Crystal  Space group  Theory  Remark  Volume [Å³ per atom]
As4Se3SBr4  Cm  rVV10  -  27
ZrTiVSe6  Cm  r2SCAN+D3(BJ)  -  23
Sn4S5  I4/m  PBEsol  -  24
HfTaAu  P4/nmm  r2SCAN  -  19
K2OsO2F4  C2/m  HSE06  doubtful: two programs disagree under PBEsol  16
NaLiScSbS4  P2/m  TM  -  20
Ba3Fe2O8  R-3m  r2SCAN  -  16
Al3Ga5P2Sb6  Pm  r2SCAN  -  27
NaPdO6I  P312  r2SCAN  -  13
Co5NiPt2  Amm2  PBEsol  -  12
CaZnTeO5  C2/c  HSE06  -  13
Zr7NbNi  Fmm2  PBEsol  -  20
LiRhS2  P-3m1  AM05  -  16
Mn2Fe5Al  I4/mmm  MACE-MPA-0 (machine-learned potential)  -  11
TiNb5Ni9  Cm  HSE12  -  13
PdNi2Ge2Si  P4mm  r2SCAN  -  14
Y2NbVSe8  I-4  vdW-DF  -  28
Zn3CuSn3SiP8  C2  r2SCAN  -  21
MnFe3  I4/mmm  MEAM (force field)  -  12
Ti3TaMo8  Immm  PBEsol  -  15
V2ZnHg3Ga2  Fmmm  LDA  -  16
Au2Zn2In  P4/mbm  PET-OMat-S (machine-learned potential)  -  19
Mg5BeNiO8  Immm  HSE06  -  9
Nb2MnPd  P4/mmm  PET-OMat-S (machine-learned potential)  -  16
Hf3Au4  I4/mmm  r2SCAN  doubtful  19
FeNi6Al  P4/mmm  PBEsol  -  11
LuHOS  P2_1/m  SevenNet-l3i5 (machine-learned potential)  -  15
Zr2NbIn  P4/mmm  PET-OMAD-S (machine-learned potential)  -  21
LaBrI2  P2_1/m  PBEsol  -  35
KRbAsOF5  Imm2  OFR2  -  16
CsGaC2O6  P-1  PBEsol  doubtful: it relaxed to a cell whose proportions differ from the given one's by over 8%  14
In3Al3GaP2As5  Cm  MACE-MPA-0 (machine-learned potential)  -  25